Task: estimate the LAK on r2SCAN geometries result for an O atom (bonded to 1 In, 1 Ga and 2 Zn; 2.81 Å from the defect) at interstitial H (charge -1; as a hydroxyl; nearest metals Ga at 2.4 Å, Ga at 2.6 Å, Zn at 2.6 Å, In at 2.7 Å and In at 2.8 Å) in amorphous In-Ga-Zn oxide (In:Ga:Zn = 5:1:3) (remark: such values missed their lab check; a learned potential made the glass; it may ionize in a larger cell; metals trap two of the electrons, and in HSE06 such forms are almost never as stable as charge +1; includes a lasting rearrangement of the glass).
Answer: nuclear quadrupole coupling constant C_Q of ¹⁷O 3.23 MHz